DFT results

When the reaction SiMe3(NHSiMe3) → hmds* + H* (by N-H scission, opening one of the surface's Si-O bonds; SiMe3(NHSiMe3) = hexamethyldisilazane) on a-SiO2 with an OH site density of 4.1 sites/nm² (1.45 nm² periodic slab model) is calculated with HSE06-D3(BJ)//r2SCAN+rVV10 (remark: r2SCAN+rVV10 missed its lab check on barriers; one patch of a glass that a learned potential made; the slab has a lower form), the saddle-point energy relative to the isolated reactants is 0.03 eV.